Q: What does PBEsol give for CuSbSe (Pnma, #62)?
A: The lowest zone-center optical phonon frequency (negative if imaginary) is 27.57 cm⁻¹.